{"formula": "titanium niobium carbide (Ti3NbC4)", "sg": "R-3m", "xc": "HSE06", "bulk modulus B [GPa]": 290}
{"formula": "In4GaP4Bi", "sg": "Imm2", "xc": "PET-MAD-S 1.6 (machine-learned potential)", "bulk modulus B [GPa]": 60}
{"formula": "niobium osmium phosphide (NbOsP)", "sg": "F-43m", "xc": "PET-OMat-S (machine-learned potential)", "bulk modulus B [GPa]": 207}
{"formula": "CsNaMg2SbAs", "sg": "Imm2", "xc": "PET-MAD-S 1.6 (machine-learned potential)", "bulk modulus B [GPa]": 21}
{"formula": "gold indium tin antimonide (Au2In2SnSb)", "sg": "R3m", "xc": "PBEsol", "bulk modulus B [GPa]": 76}
{"formula": "Ga2Al4N5P", "sg": "P3m1", "xc": "HSE06", "bulk modulus B [GPa]": 172}
{"formula": "AsSeI", "sg": "P3m1", "xc": "PET-OMat-S+D3(BJ) (machine-learned potential)", "bulk modulus B [GPa]": 25}
{"formula": "intermetallic Y2RuCo3", "sg": "R-3m", "xc": "PBEsol", "bulk modulus B [GPa]": 140}